Calculated properties

[DFT (PBEsol)] MgPb3Se4 (magnesium lead selenide) (Pm-3m) (remark: doubtful: the cell and its end members may not have kept one structure): energy of mixing from PbSe and MgSe in the Fm-3m structure = 77.28 meV/atom